According to DFT (PBEsol), SnCsO6I in P312, no. 149 has a mean atomic volume of 18 A^3/atom.
According to BLYP, α-Pt2Si (remark: without LO-TO splitting) has a maximum zone-center phonon frequency (no LO-TO splitting) of 273 cm⁻¹.
At the hybrid DFT (HSE06) level, SrPdTe in I41md shows a theoretical Eg of 0.6 eV.
According to DFT (PBEsol), Sn2CdZnP2As2 in C2, no. 5 (+2% uniaxial strain along [001]) has a wavenumber of the lowest-lying optical phonon at the Brillouin zone centre (negative if imaginary) of 56.86 cm⁻¹.
At the PET-OMat-S (machine-learned potential) level, SrMgZnGa2 in I-4m2 (at 3 GPa) (remark: without LO-TO splitting) shows a maximum zone-center phonon frequency (no LO-TO splitting) of 251 cm⁻¹.
At the SevenNet-l3i5 (machine-learned potential) level, Zr6PtSb2 in P-62m (+1.2% biaxial strain in the (11-20) plane) (remark: without LO-TO splitting) shows a maximum zone-center phonon frequency (no LO-TO splitting) of 205 cm⁻¹.
According to DFT (PBEsol), Ba2SnGeO6 in P21 has a static εr of 12.
According to PET-OMat-S (machine-learned potential), ordered MgTe0.5S0.5 in Pm, no. 6 has a ΔH_mix relative to MgS (R3m) and MgTe (R3m) of 32.78 meV per atom.
According to optB88-vdW, SnRu in P6_3/mmc, no. 194 (remark: without LO-TO splitting) has a maximum zone-center phonon frequency (no LO-TO splitting) of 189 cm⁻¹.
According to DFT (r2SCAN), CuBi2VO6 in C2/m (remark: doubtful: a missing or small moment may come from starting with too little spin, or none; without LO-TO splitting) has a maximum zone-center phonon frequency (no LO-TO splitting) of 654 cm⁻¹.
At the DFT (r2SCAN) level, VB4 in C2/m shows a mean atomic volume of 8 A^3/atom.
According to DFT (PBEsol), Al3Ni4Ru2Ge3 in I4/mmm, no. 139 has a mean atomic volume of 12 A^3/atom.
At the HISS level, AuPtCa2 in P4/mmm, no. 123 (remark: without LO-TO splitting) shows a maximum zone-center phonon frequency (no LO-TO splitting) of 245 cm⁻¹.
According to DFT (r2SCAN), InZnAgS3 in Cm, no. 8 has a theoretical Eg of 0.9 eV.
According to DFT (r2SCAN), TiAg2Au in I4/mmm (remark: doubtful: it relaxed to a cell whose proportions differ from the given one's by over 8%; without LO-TO splitting) has a maximum zone-center phonon frequency (no LO-TO splitting) of 212 cm⁻¹.
At the r²SCAN+rVV10 level, ZrFe4Au in F-43m (-1.5% biaxial strain in the (001) plane, other dimensions held) shows a net magnetic moment μ of 1.5 μB per atom.